DFT results

Mg2AgAu (space group P4/mmm) was studied in r²SCAN, where its hyperbolic bandwidth equals 0.00 eV and its average interband contribution to Im(ε) in the 800–2500 nm range equals 27.
VHg3S2F6 (space group C2/m, monoclinic) was studied in r²SCAN+U+rVV10, where its magnetization equals 0.057 T.
Na3B3O8H4 (space group Cc, monoclinic) was studied in r²SCAN, where its enthalpy of formation equals -1.99 eV/atom.
Within r²SCAN, SnAl2O5 (space group Cmcm, orthorhombic) is found to have a hole effective mass along the c axis of 1.6 m_0, an a-axis hole mass mh,a of 3.8 m_0 and a hole effective mass along [010] of 4.8 m_0.